At the DD-r2SCAN level, Cu at a substitutional site in elemental silicon (N↑ − N↓ equivalent to 1 μB at q = 0 and 0 μB at q = -1) (remark: the spin is unsure; a lower electronic state was found; such values missed their lab check) shows a relaxation energy in charge state 0, from the equilibrium geometry of charge state -1 of 0.11 eV, a Huang–Rhys factor on the q = 0 potential energy surface, starting from the q = -1 structure of 8.1, an energy of the effective phonon mode at charge 0, 1D configuration coordinate for the 0/-1 transition of 13 meV, a relaxation energy in charge state -1, from the equilibrium geometry of charge state 0 of 0.24 eV, a Huang–Rhys factor on the q = -1 potential energy surface, starting from the q = 0 structure of 13 and an energy of the effective phonon mode at charge -1, 1D configuration coordinate for the 0/-1 transition of 18 meV.
At the r²SCAN level, interstitial H next to interstitial O in InGaZnO4 (space group P2/m) (with its cations ordered, net spin 1 μB at charge +2 and 0 μB at charge +1, in a metastable form at charge +1) (remark: the pair isn't bound at some charges; one charge would lose its carrier to a band; from an extrapolated curve; such values missed their lab check) shows a relaxation energy in charge state +2, from the equilibrium geometry of charge state +1 of 0.96 eV.
At the DD-r2SCAN level, a substitutional S impurity at the O site in monoclinic hafnium dioxide (space group P2_1/c, No. 14) (O sublattice position coordinated by 3 Hf atoms, mean separation 2.08 Å, total spin magnetization 0 μB (charge state +4), 1 μB (charge state +3), metastable state of the +3 defect) (remark: it has rearranged away from the named sites; the same atoms are lower as another defect; a lower electronic state was found; one charge is never the lowest (negative U); such values missed their lab check) shows a relaxation energy in charge state +4, from the equilibrium geometry of charge state +3 of 2.76 eV, a Huang–Rhys factor on the q = +4 potential energy surface, starting from the q = +3 structure of 45, an energy of the effective phonon mode at charge +4, 1D configuration coordinate for the +4/+3 transition of 60 meV, a relaxation energy in charge state +3, from the equilibrium geometry of charge state +4 of 1.96 eV, a Huang–Rhys factor on the q = +3 potential energy surface, starting from the q = +4 structure of 82 and an energy of the effective phonon mode at charge +3, 1D configuration coordinate for the +4/+3 transition of 21 meV.
According to DD-r2SCAN, a substitutional Na impurity at the Ga site in gallium(III) nitride (N↑ − N↓ equivalent to 2 μB at q = 0 and 1 μB at q = -1) (remark: such values missed their lab check) has a relaxation energy in charge state 0, from the equilibrium geometry of charge state -1 of 0.54 eV, a Huang–Rhys factor on the q = 0 potential energy surface, starting from the q = -1 structure of 13, an energy of the effective phonon mode at charge 0, 1D configuration coordinate for the 0/-1 transition of 34 meV, a relaxation energy in charge state -1, from the equilibrium geometry of charge state 0 of 0.63 eV, a Huang–Rhys factor on the q = -1 potential energy surface, starting from the q = 0 structure of 14 and an energy of the effective phonon mode at charge -1, 1D configuration coordinate for the 0/-1 transition of 38 meV.
According to r²SCAN, a Si interstitial in 4H-carborundum (space group P6_3mc, No. 186) (total spin moment of 0 μB in the +4 charge state and 1 μB in the +3 charge state, with a metastable structure in the +3 charge state) (remark: one charge is never the lowest (negative U); an unsure charge correction; such values missed their lab check) has a relaxation energy in charge state +4, from the equilibrium geometry of charge state +3 of 0.32 eV, a Huang–Rhys factor on the q = +4 potential energy surface, starting from the q = +3 structure of 4.2, an energy of the effective phonon mode at charge +4, 1D configuration coordinate for the +4/+3 transition of 67 meV, an energy of the effective phonon mode at charge +3, 1D configuration coordinate for the +4/+3 transition of 56 meV and a 0 K emission peak width (FWHM) for capture of a VBM hole by the +3 charge state of 0.41 eV.
According to DD-r2SCAN, a substitutional Li impurity at the Ga site in β-gallia (space group C2/m, No. 12) (Ga sublattice position coordinated by 4 O atoms, mean separation 1.84 Å, total spin magnetization 1 μB (charge state -1), 0 μB (charge state -2), metastable state of the -2 defect) (remark: such values missed their lab check) has a relaxation energy in charge state -1, from the equilibrium geometry of charge state -2 of 1.37 eV, a Huang–Rhys factor on the q = -1 potential energy surface, starting from the q = -2 structure of 32, an energy of the effective phonon mode at charge -1, 1D configuration coordinate for the -1/-2 transition of 38 meV, a relaxation energy in charge state -2, from the equilibrium geometry of charge state -1 of 1.47 eV, a Huang–Rhys factor on the q = -2 potential energy surface, starting from the q = -1 structure of 32 and an energy of the effective phonon mode at charge -2, 1D configuration coordinate for the -1/-2 transition of 42 meV.
According to DD-r2SCAN, a substitutional Os impurity at the Si site in β-trisilicon tetranitride (N↑ − N↓ equivalent to 0 μB at q = 0 and 1 μB at q = -1) (remark: such values missed their lab check) has a relaxation energy in charge state 0, from the equilibrium geometry of charge state -1 of 0.87 eV, a Huang–Rhys factor on the q = 0 potential energy surface, starting from the q = -1 structure of 20, an energy of the effective phonon mode at charge 0, 1D configuration coordinate for the 0/-1 transition of 36 meV, a relaxation energy in charge state -1, from the equilibrium geometry of charge state 0 of 0.84 eV, a Huang–Rhys factor on the q = -1 potential energy surface, starting from the q = 0 structure of 20 and an energy of the effective phonon mode at charge -1, 1D configuration coordinate for the 0/-1 transition of 35 meV.
According to DD-r2SCAN, a substitutional Te impurity at the O site in α-quartz silicon dioxide (space group P3_221, No. 154) (total spin moment of 2 μB in the +2 charge state and 1 μB in the +1 charge state, with a metastable structure in the +2 charge state) (remark: such values missed their lab check) has a relaxation energy in charge state +2, from the equilibrium geometry of charge state +1 of 2.57 eV and a relaxation energy in charge state +1, from the equilibrium geometry of charge state +2 of 1.61 eV.